{"compound": "gaseous MoMe(CO)2", "system": "name: dicarbonyl(methyl)molybdenum", "method": "ωB97M-V//ωB97X-D3(BJ)", "remark": "a ground state's spin is unsure", "energy of the optimised anion relative to the vertically formed anion [eV]": -0.35}
{"compound": "gaseous MoCp2Br", "system": "name: bromobis(cyclopentadienyl)molybdenum", "method": "ωB97M-V//ωB97X-D3(BJ)", "energy of the optimised anion relative to the vertically formed anion [eV]": -0.25}
{"compound": "gaseous WH3", "system": "name: tungsten trihydride", "method": "ωB97M-V//ωB97X-D3(BJ)", "energy of the optimised anion relative to the vertically formed anion [eV]": -0.38}
{"compound": "gaseous MoMe(CO)", "system": "name: carbonyl(methyl)molybdenum", "method": "ωB97M-V//ωB97X-D3(BJ)", "remark": "a ground state's spin is unsure", "energy of the optimised anion relative to the vertically formed anion [eV]": -0.04}
{"compound": "gaseous In(NMe2)2", "system": "name: bis(dimethylamido)indium", "method": "ωB97M-V//ωB97X-D3(BJ)", "energy of the optimised anion relative to the vertically formed anion [eV]": -0.39}
{"compound": "gaseous Ge(O)H2", "system": "name: dihydridooxogermanium", "method": "ωB97M-V//ωB97X-D3(BJ)", "energy of the optimised anion relative to the vertically formed anion [eV]": -0.57}
{"compound": "gaseous WMe3", "system": "name: trimethyltungsten", "method": "ωB97M-V//ωB97X-D3(BJ)", "remark": "spin-contaminated", "energy of the optimised anion relative to the vertically formed anion [eV]": 0.00}
{"compound": "gaseous CrOBr3", "system": "name: tribromooxochromium", "method": "ωB97M-V//ωB97X-D3(BJ)", "energy of the optimised anion relative to the vertically formed anion [eV]": -0.43}